DFT (r2SCAN) gives YPt6B2 (P6/mmm, No. 191) a mean Bader charge (Y) of 1.95 e, a mean Bader charge (Pt) of -0.49 e and a mean Bader charge (B) of 0.51 e.

r2SCAN+rVV10 gives Rb5BrCl4 (C2/m, No. 12) an elastic constant (C46) of -6.2 GPa.

DFT (r2SCAN) predicts that Nd3Ni6Ga2 (Im-3m, No. 229) has an electrons outside the atoms per formula unit of 0.06.

DFT (r2SCAN) gives Ca3ScTa3N8 (R-3m, No. 166) a field gradient Vzz (Ca) of -3.16 ×10²¹ V/m², a field gradient's asymmetry (Ca) of 0.39, a quadrupole coupling size (Ca) of 3.12 MHz, a highest NQR line (Ca) of 0.658 MHz, a field gradient Vzz (Sc) of 1.33 ×10²¹ V/m² and a field gradient's asymmetry (Sc) of 0.00.